DFT results

## UCr2O6 in No. 162, temperature: 300, mass of: U, mass: 48.0
Boltzmann equation in the hybrid HSE06, with U's mass set to 48 results
remark: without scattering by spins
average lattice thermal conductivity at 300 K from the Boltzmann transport equation (HSE06, mass of one element changed): 32.33 W/m-K
κL along the highest-κL direction with one element's mass modified (BTE, HSE06, 300 K): 32.59 W/m-K
phonon thermal conductivity κph in the lowest-κ direction at 300 K, from the Boltzmann equation with the HSE06 hybrid functional and a modified mass for one element: 31.81 W/m-K
lattice thermal conductivity anisotropy ratio κ_max/κ_min at 300 K (BTE, HSE06, one element's mass changed): 1.02
average isotopically pure lattice thermal conductivity at 300 K (BTE, HSE06, atomic mass of one element changed): 32.61 W/m-K
a-axis lattice thermal conductivity at 300 K (BTE, HSE06, atomic mass of one element modified): 32.59 W/m-K

## ordered Mg0.5Zn0.5S in No. 33, temperature: 300, mass of: Zn, mass: 24.3
Boltzmann equation in the hybrid HSE06, with Zn's mass set to 24.3 results
average lattice thermal conductivity at 300 K from the Boltzmann transport equation (HSE06, mass of one element changed): 26.76 W/m-K
κL along the highest-κL direction with one element's mass modified (BTE, HSE06, 300 K): 27.19 W/m-K
phonon thermal conductivity κph in the lowest-κ direction at 300 K, from the Boltzmann equation with the HSE06 hybrid functional and a modified mass for one element: 26.08 W/m-K
lattice thermal conductivity anisotropy ratio κ_max/κ_min at 300 K (BTE, HSE06, one element's mass changed): 1.04
average isotopically pure lattice thermal conductivity at 300 K (BTE, HSE06, atomic mass of one element changed): 28.07 W/m-K
average phonon linewidth-to-frequency ratio at 300 K from the HSE06 Boltzmann transport equation with the mass of one element altered: 0.69 %

## Ca3VN3 in Cmcm, temperature: 300, mass of: V, mass: 181.0
Boltzmann equation in the hybrid HSE06, with V's mass set to 181 results
average lattice thermal conductivity at 300 K from the Boltzmann transport equation (HSE06, mass of one element changed): 6.45 W/m-K
κL along the highest-κL direction with one element's mass modified (BTE, HSE06, 300 K): 7.45 W/m-K
phonon thermal conductivity κph in the lowest-κ direction at 300 K, from the Boltzmann equation with the HSE06 hybrid functional and a modified mass for one element: 5.71 W/m-K
lattice thermal conductivity anisotropy ratio κ_max/κ_min at 300 K (BTE, HSE06, one element's mass changed): 1.31
average isotopically pure lattice thermal conductivity at 300 K (BTE, HSE06, atomic mass of one element changed): 6.49 W/m-K
average phonon linewidth-to-frequency ratio at 300 K from the HSE06 Boltzmann transport equation with the mass of one element altered: 1.78 %

## ilmenite-type ZnSnO3 in R-3, temperature: 300, mass of: Zn, mass: 24.3
Boltzmann equation in the hybrid HSE06, with Zn's mass set to 24.3 results
average lattice thermal conductivity at 300 K from the Boltzmann transport equation (HSE06, mass of one element changed): 8.32 W/m-K
κL along the highest-κL direction with one element's mass modified (BTE, HSE06, 300 K): 9.29 W/m-K
phonon thermal conductivity κph in the lowest-κ direction at 300 K, from the Boltzmann equation with the HSE06 hybrid functional and a modified mass for one element: 6.37 W/m-K
lattice thermal conductivity anisotropy ratio κ_max/κ_min at 300 K (BTE, HSE06, one element's mass changed): 1.46
average isotopically pure lattice thermal conductivity at 300 K (BTE, HSE06, atomic mass of one element changed): 8.41 W/m-K
average phonon linewidth-to-frequency ratio at 300 K from the HSE06 Boltzmann transport equation with the mass of one element altered: 2.09 %

## 8H-ZnS in P63mc, temperature: 300, grain: 20, mass of: S, mass: 79.0
Boltzmann equation in the hybrid HSE06, with S's mass set to 79 results
average lattice thermal conductivity at 300 K from the Boltzmann transport equation (HSE06, mass of one element changed): 19.24 W/m-K
κL along the highest-κL direction with one element's mass modified (BTE, HSE06, 300 K): 20.93 W/m-K
phonon thermal conductivity κph in the lowest-κ direction at 300 K, from the Boltzmann equation with the HSE06 hybrid functional and a modified mass for one element: 15.88 W/m-K
lattice thermal conductivity anisotropy ratio κ_max/κ_min at 300 K (BTE, HSE06, one element's mass changed): 1.32
average isotopically pure lattice thermal conductivity at 300 K (BTE, HSE06, atomic mass of one element changed): 20.34 W/m-K
average phonon linewidth-to-frequency ratio at 300 K from the HSE06 Boltzmann transport equation with the mass of one element altered: 0.68 %

## vanadium fluorophosphate (V(PO4)F) in No. 15, temperature: 300, mass of: V, mass: 200.0
Boltzmann equation in the hybrid HSE06, with V's mass set to 200 results
remark: without scattering by spins
average lattice thermal conductivity at 300 K from the Boltzmann transport equation (HSE06, mass of one element changed): 8.58 W/m-K
κL along the highest-κL direction with one element's mass modified (BTE, HSE06, 300 K): 11.62 W/m-K
phonon thermal conductivity κph in the lowest-κ direction at 300 K, from the Boltzmann equation with the HSE06 hybrid functional and a modified mass for one element: 4.29 W/m-K
lattice thermal conductivity anisotropy ratio κ_max/κ_min at 300 K (BTE, HSE06, one element's mass changed): 2.71
average isotopically pure lattice thermal conductivity at 300 K (BTE, HSE06, atomic mass of one element changed): 8.59 W/m-K
a-axis lattice thermal conductivity at 300 K (BTE, HSE06, atomic mass of one element modified): 11.43 W/m-K

## Cd3SeS2 in No. 44, temperature: 300, grain: 20, mass of: Cd, mass: 200.6
Boltzmann equation in the hybrid HSE06, with Cd's mass set to 200.6 results
average lattice thermal conductivity at 300 K from the Boltzmann transport equation (HSE06, mass of one element changed): 9.61 W/m-K
κL along the highest-κL direction with one element's mass modified (BTE, HSE06, 300 K): 9.90 W/m-K
phonon thermal conductivity κph in the lowest-κ direction at 300 K, from the Boltzmann equation with the HSE06 hybrid functional and a modified mass for one element: 9.28 W/m-K
lattice thermal conductivity anisotropy ratio κ_max/κ_min at 300 K (BTE, HSE06, one element's mass changed): 1.07
average isotopically pure lattice thermal conductivity at 300 K (BTE, HSE06, atomic mass of one element changed): 9.99 W/m-K
average phonon linewidth-to-frequency ratio at 300 K from the HSE06 Boltzmann transport equation with the mass of one element altered: 0.87 %

## neodymium scandate (NdScO3) in No. 62, temperature: 300, grain: 20, mass of: Sc, mass: 69.7
Boltzmann equation in the hybrid HSE06, with Sc's mass set to 69.7 results
average lattice thermal conductivity at 300 K from the Boltzmann transport equation (HSE06, mass of one element changed): 4.84 W/m-K
κL along the highest-κL direction with one element's mass modified (BTE, HSE06, 300 K): 5.24 W/m-K
phonon thermal conductivity κph in the lowest-κ direction at 300 K, from the Boltzmann equation with the HSE06 hybrid functional and a modified mass for one element: 4.56 W/m-K
lattice thermal conductivity anisotropy ratio κ_max/κ_min at 300 K (BTE, HSE06, one element's mass changed): 1.15
average isotopically pure lattice thermal conductivity at 300 K (BTE, HSE06, atomic mass of one element changed): 4.88 W/m-K
average phonon linewidth-to-frequency ratio at 300 K from the HSE06 Boltzmann transport equation with the mass of one element altered: 2.64 %

## wurtsalt ZrZnN2, temperature: 300, mass of: Zn, mass: 14.0
Boltzmann equation in the hybrid HSE06, with Zn's mass set to 14 results
average lattice thermal conductivity at 300 K from the Boltzmann transport equation (HSE06, mass of one element changed): 13.89 W/m-K
κL along the highest-κL direction with one element's mass modified (BTE, HSE06, 300 K): 14.20 W/m-K
phonon thermal conductivity κph in the lowest-κ direction at 300 K, from the Boltzmann equation with the HSE06 hybrid functional and a modified mass for one element: 13.27 W/m-K
lattice thermal conductivity anisotropy ratio κ_max/κ_min at 300 K (BTE, HSE06, one element's mass changed): 1.07
average isotopically pure lattice thermal conductivity at 300 K (BTE, HSE06, atomic mass of one element changed): 14.13 W/m-K
average phonon linewidth-to-frequency ratio at 300 K from the HSE06 Boltzmann transport equation with the mass of one element altered: 2.59 %

## Ti3GeO8 in P2/m, temperature: 300, grain: 20, mass of: Ge, mass: 47.9
Boltzmann equation in the hybrid HSE06, with Ge's mass set to 47.9 results
average lattice thermal conductivity at 300 K from the Boltzmann transport equation (HSE06, mass of one element changed): 5.47 W/m-K
κL along the highest-κL direction with one element's mass modified (BTE, HSE06, 300 K): 8.16 W/m-K
phonon thermal conductivity κph in the lowest-κ direction at 300 K, from the Boltzmann equation with the HSE06 hybrid functional and a modified mass for one element: 3.77 W/m-K
lattice thermal conductivity anisotropy ratio κ_max/κ_min at 300 K (BTE, HSE06, one element's mass changed): 2.17
average isotopically pure lattice thermal conductivity at 300 K (BTE, HSE06, atomic mass of one element changed): 5.48 W/m-K
average phonon linewidth-to-frequency ratio at 300 K from the HSE06 Boltzmann transport equation with the mass of one element altered: 6.01 %

## Al4ZnAs4Se in No. 160, temperature: 300, mass of: Se, mass: 32.1
Boltzmann equation in the hybrid HSE06, with Se's mass set to 32.1 results
average lattice thermal conductivity at 300 K from the Boltzmann transport equation (HSE06, mass of one element changed): 30.04 W/m-K
κL along the highest-κL direction with one element's mass modified (BTE, HSE06, 300 K): 33.34 W/m-K
phonon thermal conductivity κph in the lowest-κ direction at 300 K, from the Boltzmann equation with the HSE06 hybrid functional and a modified mass for one element: 23.43 W/m-K
lattice thermal conductivity anisotropy ratio κ_max/κ_min at 300 K (BTE, HSE06, one element's mass changed): 1.42
average isotopically pure lattice thermal conductivity at 300 K (BTE, HSE06, atomic mass of one element changed): 30.78 W/m-K
average phonon linewidth-to-frequency ratio at 300 K from the HSE06 Boltzmann transport equation with the mass of one element altered: 0.60 %

## HfY2O5 in No. 63, temperature: 300, grain: 20, mass of: Y, mass: 27.0
Boltzmann equation in the hybrid HSE06, with Y's mass set to 27 results
average lattice thermal conductivity at 300 K from the Boltzmann transport equation (HSE06, mass of one element changed): 11.40 W/m-K
κL along the highest-κL direction with one element's mass modified (BTE, HSE06, 300 K): 13.40 W/m-K
phonon thermal conductivity κph in the lowest-κ direction at 300 K, from the Boltzmann equation with the HSE06 hybrid functional and a modified mass for one element: 8.22 W/m-K
lattice thermal conductivity anisotropy ratio κ_max/κ_min at 300 K (BTE, HSE06, one element's mass changed): 1.63
average isotopically pure lattice thermal conductivity at 300 K (BTE, HSE06, atomic mass of one element changed): 11.44 W/m-K
average phonon linewidth-to-frequency ratio at 300 K from the HSE06 Boltzmann transport equation with the mass of one element altered: 1.49 %

## Cd2MnTe3 in P3m1, temperature: 300, mass of: Mn, mass: 112.4
Boltzmann equation in the hybrid HSE06, with Mn's mass set to 112.4 results
remark: without scattering by spins
average lattice thermal conductivity at 300 K from the Boltzmann transport equation (HSE06, mass of one element changed): 6.19 W/m-K
κL along the highest-κL direction with one element's mass modified (BTE, HSE06, 300 K): 6.30 W/m-K
phonon thermal conductivity κph in the lowest-κ direction at 300 K, from the Boltzmann equation with the HSE06 hybrid functional and a modified mass for one element: 5.98 W/m-K
lattice thermal conductivity anisotropy ratio κ_max/κ_min at 300 K (BTE, HSE06, one element's mass changed): 1.05
average isotopically pure lattice thermal conductivity at 300 K (BTE, HSE06, atomic mass of one element changed): 6.27 W/m-K
a-axis lattice thermal conductivity at 300 K (BTE, HSE06, atomic mass of one element modified): 6.30 W/m-K

## ordered Mg0.8Hg0.2S in No. 160, temperature: 300, mass of: Hg, mass: 24.3
Boltzmann equation in the hybrid HSE06, with Hg's mass set to 24.3 results
average lattice thermal conductivity at 300 K from the Boltzmann transport equation (HSE06, mass of one element changed): 13.57 W/m-K
κL along the highest-κL direction with one element's mass modified (BTE, HSE06, 300 K): 15.67 W/m-K
phonon thermal conductivity κph in the lowest-κ direction at 300 K, from the Boltzmann equation with the HSE06 hybrid functional and a modified mass for one element: 9.35 W/m-K
lattice thermal conductivity anisotropy ratio κ_max/κ_min at 300 K (BTE, HSE06, one element's mass changed): 1.68
average isotopically pure lattice thermal conductivity at 300 K (BTE, HSE06, atomic mass of one element changed): 13.99 W/m-K
average phonon linewidth-to-frequency ratio at 300 K from the HSE06 Boltzmann transport equation with the mass of one element altered: 1.50 %

## MgCd2Se2S in Cmc21, temperature: 300, mass of: Cd, mass: 200.6
Boltzmann equation in the hybrid HSE06, with Cd's mass set to 200.6 results
average lattice thermal conductivity at 300 K from the Boltzmann transport equation (HSE06, mass of one element changed): 4.49 W/m-K
κL along the highest-κL direction with one element's mass modified (BTE, HSE06, 300 K): 4.84 W/m-K
phonon thermal conductivity κph in the lowest-κ direction at 300 K, from the Boltzmann equation with the HSE06 hybrid functional and a modified mass for one element: 4.23 W/m-K
lattice thermal conductivity anisotropy ratio κ_max/κ_min at 300 K (BTE, HSE06, one element's mass changed): 1.15
average isotopically pure lattice thermal conductivity at 300 K (BTE, HSE06, atomic mass of one element changed): 4.58 W/m-K
average phonon linewidth-to-frequency ratio at 300 K from the HSE06 Boltzmann transport equation with the mass of one element altered: 1.70 %

## grattarolaite (Fe3O7P), temperature: 300, mass of: O, mass: 4.0
Boltzmann equation in the hybrid HSE06, with O's mass set to 4 results
remark: without scattering by spins
average lattice thermal conductivity at 300 K from the Boltzmann transport equation (HSE06, mass of one element changed): 9.70 W/m-K
κL along the highest-κL direction with one element's mass modified (BTE, HSE06, 300 K): 9.79 W/m-K
phonon thermal conductivity κph in the lowest-κ direction at 300 K, from the Boltzmann equation with the HSE06 hybrid functional and a modified mass for one element: 9.51 W/m-K
lattice thermal conductivity anisotropy ratio κ_max/κ_min at 300 K (BTE, HSE06, one element's mass changed): 1.03
average isotopically pure lattice thermal conductivity at 300 K (BTE, HSE06, atomic mass of one element changed): 9.73 W/m-K
a-axis lattice thermal conductivity at 300 K (BTE, HSE06, atomic mass of one element modified): 9.79 W/m-K

## TiGeO4 in Cmmm, temperature: 300, mass of: Ge, mass: 300.0
Boltzmann equation in the hybrid HSE06, with Ge's mass set to 300 results
average lattice thermal conductivity at 300 K from the Boltzmann transport equation (HSE06, mass of one element changed): 18.59 W/m-K
κL along the highest-κL direction with one element's mass modified (BTE, HSE06, 300 K): 25.69 W/m-K
phonon thermal conductivity κph in the lowest-κ direction at 300 K, from the Boltzmann equation with the HSE06 hybrid functional and a modified mass for one element: 14.23 W/m-K
lattice thermal conductivity anisotropy ratio κ_max/κ_min at 300 K (BTE, HSE06, one element's mass changed): 1.81
average isotopically pure lattice thermal conductivity at 300 K (BTE, HSE06, atomic mass of one element changed): 19.63 W/m-K
average phonon linewidth-to-frequency ratio at 300 K from the HSE06 Boltzmann transport equation with the mass of one element altered: 2.12 %